Calculated properties

PdAu₃Sn₆(001) (#14), 14.4 Å film | DFT-r2SCAN (remark: doubtful: the cells may differ in a second way, such as a distortion that only some of them made, so their differences needn't come from the stated change) | specific surface energy 0.72 J m-2
HfZr₂Ag(110) (#123), 11.1 Å film | vdW-DF-cx (remark: doubtful: it includes the strain energy of another functional's geometry) | specific surface energy 1.97 J m-2
Cd₄Zn₃S₅Te₂ (#160), Cuᵢ×, 42-atom cell, from the pure elements | SOGGA (remark: doubtful: it includes the strain energy of another functional's geometry) | E_f 1.47 eV
RaBiO₂I(100) (#63), 6.2 Å film | DFT-HSE06 | electron affinity χ 3.42 eV
Rh₄NiZn, slab model of the (100) surface, about 13 Å thick (on the ordered crystal's own axes), with Co for the outermost Ni | DFT-r2SCAN | net magnetization 0.56 μB per atom
InAlPSb (#9) | DFT-HSE06 (remark: doubtful) | electron effective mass 0.10 m_0
SrCu₄Ga₄ (#87) | DFT-PBEsol (remark: without LO-TO splitting) | top zone-centre optical mode 277 cm-1
CoTi₂S₄(001) (#12), 15.3 Å film | DFT-HSE06 (remark: doubtful: it includes the strain energy of another functional's geometry) | specific surface energy 1.59 J m-2